First-principles data

rev-vdW-DF2 run on MoWO6 (P4/n) finished: V/N = 13.5 Å³/atom
rMS-RPBEl run on TaW2CN2 (Amm2) finished: electronic DOS in a window of about ±0.2 eV centered on the Fermi energy = 0.336 states/eV per atom
DSH run on Li2CaGeSe2S2 (Fmm2) finished: calculated bandgap = 3.43 eV
DFT (r2SCAN) run on BeZn4S5 (I-4m2), -1.2% equibiaxial strain in (001) finished: static k value = 8.3
DFT (r2SCAN) run on GaAlP2 (R-3m) finished: V/N = 20.7 Å³/atom
HLE17 run on RbMg4SbBi2 (P4/mmm) finished: harmonic average of the effective mass of holes over crystal directions = 0.572 mₑ
DFT (r2SCAN) run on LiZn2AlSe4 (I-4) finished: static k value = 8.3
DFT (PBEsol) run on L12 Pt3In finished: E_f = -0.37 eV/atom